DFT results

At the r2SCAN+rVV10//rev-vdW-DF2 level, RuH₂(PF₃)_ads on ruthenium (0001) (remark: the same calculation in rev-vdW-DF2 missed its lab check) shows an E_f (vs. Ru(s), HF(g), PH₃(g), H₂(g)) of -2.86 eV.

At the r2SCAN+rVV10//rev-vdW-DF2 level, BF₂_ads on molybdenum (111) (remark: the same calculation in rev-vdW-DF2 missed its lab check) shows a formation energy w.r.t. HF(g) + BH₃(g) + H₂(g) of -3.97 eV.

According to RPBE//rev-vdW-DF2, CHCCHCHCHC_ads on rhodium (211) (remark: the same calculation in rev-vdW-DF2 missed its lab check) has a reaction energy of formation from gaseous CH₄ and gaseous H₂ of 7.32 eV.

At the HISS level, interstitial F in non-crystalline InGaZnO₄ (at a site where it rests at charge -1 as a fluoride ion, with F bonded to Zn at 1.98 Å, In at 2.23 Å, Zn at 2.36 Å, Zn at 2.39 Å, Fermi level at the conduction band minimum, against ½F2) (remark: a learned potential made the glass; not checked against measurements; one site in one model; includes a lasting rearrangement of the glass) shows an E^f (q = -1) of -4.00 eV.